First-principles data

Q: What does revTPSS give for SnS2(001) surface in Fd-3m (t_film = 10.4 Å) (remark: doubtful: it includes the strain energy of another functional's geometry)?
A: The surface energy is 0.3 J/m2.

Task: estimate the PBE+D3(BJ) result for CdI2-type MgI2.
Answer: mean electronic relative permittivity 4.365, long-wavelength refractive index (mean over directions) 2.089 and birefringence (extraordinary less ordinary index) -0.115

Q: What does PBE give for GaAl2As3(100) surface in I-4m2 (t_film = 6.1 Å)?
A: The ionization energy is 5.2 eV.

Q: What does PBE give for a (010)-oriented slab of ordered Sr0.5Ca0.5H2 (slab thickness of about 14 Å, indexed in the ordered cell, H atoms nearest the surface replaced with F)?
A: The electron affinity is 1.0 eV.

Task: estimate the r2SCAN result for Ag4GeCS6(010) surface in Cm (t_film = 5.9 Å) (remark: doubtful: it includes the strain energy of another functional's geometry).
Answer: surface energy 0.2 J/m2

Task: estimate the PBEsol result for Ag2CuAl(010) surface in Cm (t_film = 5.9 Å).
Answer: surface energy 1.4 J/m2

Task: estimate the PBE result for Hf2GeSiO8 in I-4.
Answer: energy of formation -2.8 eV/atom

Task: estimate the PET-MAD-S 1.6 (machine-learned potential) result for a V_Pd^0 center in δ-Pd2Al3 in P-3m1 (30-site supercell, μ_Al at the Al-rich limit).
Answer: defect formation energy 0.8 eV

Q: What does r2SCAN give for PdNiGe2(100) surface in Pmn2_1 (t_film = 3.5 Å)?
A: The work function is 5.0 eV.

Q: What does PBE give for a (001) film of NiSi (about 8 Å thick)?
A: The lattice constant a is 3.387 Å, the lattice constant b is 5.146 Å, the mean distance to the nearest neighbour is 2.280 Å and the height between the outermost atoms is 7.008 Å.

Q: What does r2SCAN give for a sheet of Ta2VS6 (remark: doubtful: it includes the strain energy of another functional's geometry)?
A: The energy of mixing from TaS2 and VS2 as such sheets is -14.14 meV/atom.

Q: What does r2SCAN+SOC give for the (010) surface of TaTiSi2 in Pmc21 (5.0 Å film) (remark: doubtful: it includes the strain energy of another functional's geometry)?
A: The surface energy is 2.6 J/m2.

Q: What does PBEsol give for GaBNP in Pmn2_1?
A: The bulk modulus is 171 GPa.

Q: What does PBEsol give for a Ge_Co center in layered LiCoO2 in R-3m (substitution level 1/7)?
A: The computed gap between filled and empty levels is 0.000 eV.

Task: estimate the r2SCAN result for Hf4Sn2SiGeO16 in P-4m2.
Answer: computed band gap 3.8 eV

Q: What does r2SCAN give for the (110) surface of Sn2GeSi in C2/m (6.1 Å film, hydrogen-capped)?
A: The ionization energy is 5.3 eV.

Q: What does PBE give for β-Ga2O3(001) surface in C2/m (t_film = 17.1 Å)?
A: The mean distance to the nearest neighbour is 1.875 Å, the distance between the film's outermost nuclei is 16.22 Å and the shortest distance between two atoms is 1.813 Å.

Task: estimate the PBE result for a (001)-oriented slab of HfO2 (thickness ≈ 10 Å, Se substituted for the outermost O).
Answer: ionization energy 6.8 eV

Task: estimate the PBE0@PBE result for rocksalt NaH(110) surface (t_film = 6.8 Å).
Answer: electron affinity 0.8 eV

Task: estimate the PBE+D3(BJ) result for a 2D form of ordered FeSe0.25Te0.75 in Amm2 (2-layer) (remark: doubtful).
Answer: work function 4.3 eV

Q: What does WC give for the (100) surface of Cs2FI in P4/mbm (17.4 Å film)?
A: The computed band gap is 2.6 eV.

Q: What does r2SCAN+D3(BJ)-ATM give for In4AlGaAs6 in Cm?
A: The energy of formation is -0.4 eV/atom.

Task: estimate the rev-vdW-DF2 result for Ti3CN2(010) surface in Cmmm (t_film = 19.1 Å).
Answer: work function 3.7 eV

Task: estimate the PBE result for Co6PdPtSi8 in R3.
Answer: density of states within about 0.4 eV of the Fermi level 0.367 states/eV per atom and energy of mixing from Co3PdSi4 and Co3PtSi4 in the R3 structure -0.409 meV/atom